DFT results

| Crystal | Space group | System | Functional | Remark | Result |
|---|---|---|---|---|---|
| HfZr2TiN4 | R3m | - | r2SCAN meta-GGA | - | density of states within about 0.4 eV of the Fermi level 0.334 states/eV per atom |
| RbCeOSe | Pmm2 | +1.2% biaxial strain in the (001) plane, indexed on the ordered cell | DFT (PBEsol) | doubtful | density of states within about 0.4 eV of the Fermi level 1.150 states/eV per atom; spin polarisation near the Fermi level 90.53 % |
| Hf2Au | I4/mmm | Zr substituting for Hf, under -0.75% of biaxial strain in the (001) plane, 1 in 18 | DFT (PBEsol) | - | density of states within about 0.4 eV of the Fermi level 0.494 states/eV per atom |
| romarchite (tin monoxide) | - | v(Sn)^{0} defect, (001)-oriented, in-plane biaxial strain of -0.75%, supercell size 32 atoms | rVV10 | - | density of states within about 0.4 eV of the Fermi level 0.117 states/eV per atom |
| B1 yttrium monoselenide | - | - | revPBE | - | density of states within about 0.4 eV of the Fermi level 0.512 states/eV per atom |
| BaSrAlGa7 | Cm | - | r2SCAN meta-GGA | - | density of states within about 0.4 eV of the Fermi level 0.243 states/eV per atom |
| RuIr | P-6m2 | Ir(Ru)^{0} defect, periodic cell with 36 atoms | DFT-LDA | - | density of states within about 0.4 eV of the Fermi level 0.933 states/eV per atom |
| SrPd2Ge2 | I4/mmm | neutral H interstitial, 25-atom cell | DFT (PBEsol) | - | density of states within about 0.4 eV of the Fermi level 0.513 states/eV per atom |